Computed values

According to DFT-r2SCAN, PdTl2Br2Cl4 in I4/mmm has an enthalpy of formation of -0.87 eV per atom.
According to PET-OMat-S (machine-learned potential), VHf4N4 in I4/m has a lowest zone-center optical phonon frequency (negative if imaginary) of 120.8 cm⁻¹.
At the DFT-PBEsol level, neutral interstitial gold in AuPd3Ca in Imma (30 atoms per supercell, pure elements as reference) (remark: doubtful: the cell, or its vacuum, may be too small for this result) shows a formation enthalpy of 0.68 eV.
At the DFT-HSE06 level, a neutral Ta-on-Ti antisite in TiTaSi in P31m (27-atom cell, from the pure elements) (remark: doubtful: it includes the strain energy of another functional's geometry) shows a formation enthalpy of 0.79 eV.
According to DFT-r2SCAN, the Ni2CoRu(11-20) surface in R-3m (thickness t = 5.1 Å) has a calculated VBM–CBM gap of 0.00 eV.
According to r2SCAN+D3(BJ), a sheet of NpI3 in Cmcm (3 layers) has a cleaving energy of 0.26 J m⁻².
According to DFT (LDA), PdNiGe2 in P21/m has a DOS near E_F (about ±0.2 eV) of 0.345 states/eV per atom.
According to optB88-vdW, the PtIrLa3(001) surface in C2/m (thickness t = 9.4 Å) has a workfunction of 1.65 eV.
At the DFT-HSE06 level, ZrNb2CrC4 in R3m shows a DOS near E_F (about ±0.2 eV) of 0.187 states/eV per atom, a spin polarization near E_F of 4.66 % and a maximum site-projected spin moment of 2.369 μB.
At the DFT-PBEsol level, Bi2Pt3Se2 in I2_13 shows a DOS near E_F (about ±0.4 eV) of 0.255 states/eV per atom.
According to DFT-PBEsol, substitutional gallium on the tin site in SnRh5YP2 in P4/mmm (1 of 4 replaced) has a substitution energy E_sub of 0.40 eV.
At the rVV10 level, substitutional selenium on the bromine site in RhTe6Br3 in R-3c (1 of 12 replaced) shows a calculated widest band gap in the vicinity of the Fermi level of 0.801 eV and a calculated HOMO-LUMO gap of 0.000 eV.
According to DFT-PBEsol, a (10-10)-oriented film of In2MgAs2 (around 10 Å in thickness, indices relative to the ordered structure's axes, outermost In exchanged for Tl) has a workfunction of 4.41 eV.
At the TM level, VMo8 in I4/mmm shows a DOS near E_F (about ±0.2 eV) of 0.550 states/eV per atom.
At the DFT-HSE06 level, ZnMgSe2 in Pm shows a cell volume per atom of 24.7 A^3/atom.
At the mTASK level, an atomically thin sheet of Pt3SeS5 in Cm (2 layers thick) (remark: doubtful) shows an electron affinity (EA) of 3.92 eV.
According to DFT-HSE06, AlInBi4Se8 in P2/m (remark: doubtful: it includes the strain energy of another functional's geometry) has an excess enthalpy over a mechanical mixture of Pbam InBi2Se4 and Pbam AlBi2Se4 of 11.48 meV atom⁻¹.
According to DFT-HSE06, the HfGe2(0001) surface in P6_222 (thickness t = 7.0 Å) (remark: doubtful) has a DOS near E_F (about ±0.2 eV) of 0.506 states/eV per atom.
At the DFT-PBEsol level, the ZnIrMnTi(110) surface in F-43m (thickness t = 4.2 Å) (remark: doubtful) shows a DOS near E_F (about ±0.2 eV) of 0.779 states/eV per atom, a spin polarization near E_F of -38.67 % and a maximum site-projected spin moment of 3.061 μB.
According to DFT-PBEsol, a neutral Fe-on-Yb antisite in C15 YbFe2 in Fd-3m (24-atom cell) has an average outward displacement of the defect's nearest neighbors of -0.066 Å and a maximum host-atom displacement of 0.069 Å.
According to DFT-PBEsol, V substituting for Sn in SrAg2SnS3Se in P1 (1 in 4) has a substitution energy E_sub of -0.59 eV.
According to DFT-PBEsol, the GaPdLa2(110) surface in P4/mmm (thickness t = 7.7 Å) has a calculated VBM–CBM gap of 0.00 eV.
At the DFT (LDA) level, the PdF3(10-10) surface in P321 (thickness t = 15.6 Å) shows a workfunction of 8.14 eV.
At the SevenNet-l3i5 (machine-learned potential) level, substitutional lithium on the copper site in CoFeCuGe2 in P2/c (1 of 6 replaced) shows a substitution energy E_sub of -0.36 eV.